Calculated properties

formula & space group & case & functional & energy given off on taking up O2 [eV per molecule] & mass that the first step takes up as O2 [%] \\
\hline
intermetallic Y$_{5}$Ni$_{2}$Pb & I4/mcm & species: O2 & r²SCAN & 12.76 & 4.2 \\